DFT results

[r2SCAN meta-GGA] SiGeN2O (P21): heat of formation = -1.24 eV/atom
[SevenNet-l3i5 (machine-learned potential)] Ta3Hf3Sb2 (Pmm2): heat of formation = -0.19 eV/atom
[r²SCAN+D3(BJ)] NbTaPdS6 (Cm): heat of formation = -1.04 eV/atom
[DFT-LDA] GaScO3 (R3c) (remark: doubtful: it includes the strain energy of another functional's geometry): heat of formation = -3.02 eV/atom
[DFT (PBE)] TiHf2SrBa2O9 (Cmmm): heat of formation = -3.22 eV/atom
[DFT (PBEsol)] TiHfSrBaO6 (Pmmm): heat of formation = -3.31 eV/atom
[PBE+D3(BJ)] ZrHfSe2Te2 (P2/m), two-dimensional crystal, 1 ML: heat of formation = -0.96 eV/atom
[AM05] PdCoSi2 (P21/m) (remark: doubtful: it includes the strain energy of another functional's geometry): heat of formation = -0.63 eV/atom
[DFT-LDA] LiPO2H2 (C2/m) (remark: doubtful: it includes the strain energy of another functional's geometry): heat of formation = -1.57 eV/atom
[DFT (PBEsol)] zinc germanium nitride (ZnGeN2) (R3m): heat of formation = -0.14 eV/atom
[revTPSS] Bi2HgSrBa (Ima2) (remark: doubtful: it includes the strain energy of another functional's geometry): heat of formation = -0.73 eV/atom
[PET-MAD-S 1.6 (machine-learned potential)] AlInSc2N4 (C2/m): heat of formation = -1.39 eV/atom